DFT results

- RbSe in P-62m, no. 189: PBE E_form -0.94 eV atom⁻¹
- SrFeO3 in P63/mmc: r2SCAN calculated density 5.56 g cm⁻³, E_compound − E_competing phases 7 meV per atom, cohesive energy Ec 5.27 eV atom⁻¹, DOS at the Fermi level 0.19 per eV per atom; vs lab value: SrFeO3 (perovskite, Pm-3m): density = 5.488 g/cm³ (from unit-cell volume)
- inverse perovskite SrLiF3: r2SCAN calculated density 4.53 g cm⁻³, E_compound − E_competing phases 43 meV per atom, cohesive energy Ec 4.97 eV atom⁻¹
- Ge3As2Te6 in R-3m, no. 166: r²SCAN+D4 E_form 0.00 eV atom⁻¹
- MnLi4OCl4 in P-3m1, no. 164: r2SCAN calculated density 2.59 g cm⁻³, E_compound − E_competing phases 89 meV per atom, cohesive energy Ec 3.70 eV atom⁻¹
- CsRu(PO4)2 in C2/m: r²SCANh calculated smallest direct band-gap energy Eg,dir 1.99 eV, calculated density 3.80 g cm⁻³
- V2CoS4 in C2/m, no. 12: r2SCAN site magnetic moment (max.) 2.25 μB, magnetic polarization J 0.10 T, Fermi-level spin polarization magnitude 100 %, energy advantage of parallel spin alignment over the best alternative arrangement -49 meV per magnetic atom
- Cu2InGaTe4 in I-4: r2SCAN net magnetization 0.00 μ_B/atom
- KCaBr3 in Cmcm: PBE net magnetization 0.00 μ_B/atom
- Cl6O7 in C2, no. 5: r²SCAN+D4 volume 19.5 A^3/atom
- PaTe3 in P21/m: rev-vdW-DF2 net magnetization 0.00 μ_B/atom
- CrInRbSe3 in C2/m, no. 12: r²SCAN+rVV10 calculated density 4.20 g cm⁻³, E_compound − E_competing phases 78 meV per atom, cohesive energy Ec 3.47 eV atom⁻¹
- Zr2NBr2 in P-3m1, no. 164: r²SCAN+rVV10 net magnetization 0.00 μ_B/atom
- NaCsTe in P4/nmm, no. 129: r²SCAN+rVV10 volume 39.5 A^3/atom
- Fe3Li5S6 in Cm, no. 8: r2SCAN site magnetic moment (max.) 3.41 μB, magnetic polarization J 0.00 T, energy advantage of parallel spin alignment over the best alternative arrangement -114 meV per magnetic atom
- ordered CuIn0.5Al0.5Te2 in I-4, no. 82: r²SCAN+rVV10 volume 28.4 A^3/atom
- Ca2Zr3O8 in Pm: r2SCAN calculated density 4.72 g cm⁻³, E_compound − E_competing phases 49 meV per atom, cohesive energy Ec 6.96 eV atom⁻¹
- wurtzite CoO in P63mc: r²SCAN+U calculated smallest direct band-gap energy Eg,dir 1.33 eV
- NiLa2Sb2 in P63/mmc, no. 194: r2SCAN G-modulus 34 GPa, Young's modulus 89 GPa
- PdMn2Ge in P4/mmm, no. 123: r2SCAN volume 14.8 A^3/atom
- PtMnF6 in Fm-3m, no. 225: r²SCAN+U site magnetic moment (max.) 4.12 μB, magnetic polarization J 0.00 T, energy advantage of parallel spin alignment over the best alternative arrangement -21 meV per magnetic atom
- SrSiF6 in Fm-3m, no. 225: PBE0 calculated smallest direct band-gap energy Eg,dir 10.07 eV, calculated density 2.76 g cm⁻³, E_compound − E_competing phases -75 meV per atom
- HfS2 in P63/mmc, no. 194: r²SCAN+D4 calculated density 5.92 g cm⁻³, E_compound − E_competing phases 244 meV per atom; vs lab value: HfS2 (P-3m1): density = 6.03 g/cm³
- Sr2CrRuO6 in I4/m: r2SCAN net magnetization 0.00 μ_B/atom
- AuLiSe2 in C2/m, no. 12: r2SCAN E_form -0.57 eV atom⁻¹
- MgS2O7 in C2, no. 5: HSE06 E_form -1.68 eV atom⁻¹
- ordered ZrI0.5Br1.5 in Pm, no. 6: HSE06 calculated E_gap 0.38 eV
- Sb in Cmce, no. 64: r²SCAN+rVV10 E_form 0.04 eV atom⁻¹; vs lab value: Sb (amorphous, IV explosive): formation enthalpy = 2.54 kcal/mol (298 K)
- hexagonal YSF: r2SCAN E_form -3.31 eV atom⁻¹
- CuAgK2F6 in Fm-3m, no. 225: HSE06 calculated E_gap 1.93 eV
- VCsO3 in Pbcm, no. 57: r2SCAN net magnetization 0.00 μ_B/atom
- Cs2CaCeI6 in Fm-3m: r²SCAN+U calculated density 4.03 g cm⁻³, E_compound − E_competing phases 67 meV per atom, DOS at the Fermi level 0.75 per eV per atom